Simulation summary

We ran hybrid DFT (HSE06) on aluminum incorporated on the lanthanum sublattice neighboring the oxygen vacancy in hexagonal La₂O₃ in P-3m1, No. 164 (charge -2, spin 1, on the O site with 4 La at a mean 2.39 Å, about C1 symmetry, nucleus: La with 6 O at 2.38 to 2.84 Å, with the most spin) (remark: hardly checked against measurements for such a metal; the ground state is unsure; probably depends on the cell's size; the orbital term is left out, and may be large; the isotropic part lacks core polarization) and found that its principal ¹³⁹La hyperfine value (smallest in size) is 30.0 MHz, its principal ¹³⁹La hyperfine value (middle in size) is 31.0 MHz and its principal ¹³⁹La hyperfine value (largest in size) is 51.6 MHz.